Calculated properties

formula, case, theory, remark, result
bare Al(111), "Ti atom (in Cl3Ti; bonded to 3 Cl, and to 4 Al of the surface) of the adsorbed product of the step TiCl4 → TiCl3* + Cl*, coverage 0.91 per nm²", r2SCAN on r2SCAN+rVV10 geometries, the product may have lower forms, "ground-state Bader charge of Ti 1.30 e; Bader charge of Ti with the core hole (hole charge included) 1.02 e; local spin magnetic moment on Ti in the ground state 0.00 μB; on-site spin magnetic moment μ_s of Ti (XPS final state, with core hole) 2.35 μB; ΔN_Bader of the adsorbate (core-hole state minus ground state, overestimates charge transfer) 1.28"
W(NtBu)2(NMe2)2 adsorbed on bare GaN(10-10), molecularly adsorbed at 0.55 per nm², rev-vdW-DF2//r2SCAN+rVV10, not checked against measurements, binding energy to the surface (negative if bound) -3.52 eV
adsorbed tungsten cluster of 5 atoms on clean NiAl(110), -, r2SCAN+rVV10, "this method missed its lab check; reactions weren't searched for, so a lower one may exist", ΔE (surface-bond-breaking vs lowest-energy intact configuration) -0.11 eV
"SiH3N(CH3)2(ads) → N(CH3)2(ads) + SiH3(ads) on TaSi2(10-12) (Si termination, Br precoverage 7.9 nm⁻²)", 1.53 nm² of surface per periodic cell, optB88-vdW//rev-vdW-DF2, "the same calculation in rev-vdW-DF2 missed its lab check on clean surfaces' barriers; the layer has a lower arrangement that the search missed; the saddle has no imaginary mode on a rigid slab; the surface itself rearranges; the layer rearranges into a higher form than its reference, and a lower one may exist; may include a further rebuilding of the surface; a lower path, on which other bonds change too, may exist; it binds differently on the clean surface", "ΔE_a,app (covered − clean), with gas-phase reference states 4.51 eV"
CH3 adsorbed on Si-terminated CoSi2(111) precovered with 5.4 CH3 per nm², 1.12 nm² of surface per periodic cell, RPBE//rev-vdW-DF2, the same calculation in rev-vdW-DF2 missed its lab check on clean surfaces; the surface itself rearranges; the layer rearranges into a lower form than its reference, ΔE_ads (negative for stable adsorption) -2.12 eV; coverage-induced change in adsorption energy from the clean surface (positive if weaker) -0.22 eV
Ga-Zn-O in the amorphous phase (Ga:Zn at. ratio 1:5), metal with a share of the trapped electrons at interstitial H (charge -1; with two electrons trapped on metals), HSE06 ΔSCF on r2SCAN geometries, not checked against measurements; a learned potential made the glass; some sites may ionize in a larger cell; most sites include a lasting rearrangement of the glass; most sites are probably less stable than at charge +1, 1σ width of the Ga 2p core-level shift (CLS) distribution for the 11 sites where that species is Ga 0.29 eV
perovskite phase of BaTiO3, "(001) film clamped to the lattice of LaNiO3, space group P4mm, pseudocubic axes a ≤ b, single domain at 0 K and fixed strain", GGA-PBEsol, "the same calculation in r2SCAN+rVV10 missed its lab check; the cell is polar, so this may be a frozen ferroelectric's response", mean static relative permittivity 34.9; total (electronic + ionic) out-of-plane dielectric constant 17.2; zero-frequency relative permittivity along a 43.7; static relative permittivity along the b axis 43.7; static permittivity parallel to the c axis 17.2
the reaction SiHCl3* → SiHCl2* + Cl* on Si-terminated PtSi(011) (axes b < a < c) precovered with 15.8 Si per nm², 1.58 nm² cell, optB88-vdW//rev-vdW-DF2, the same calculation in rev-vdW-DF2 missed its lab check on clean surfaces' barriers; the search may have missed a lower arrangement of the layer; the saddle is mainly another motion than the bond's breaking, "intrinsic activation energy of the surface step, from the adsorbed reactant 0.48 eV; transition-state energy relative to the gas-phase reactant -0.05 eV"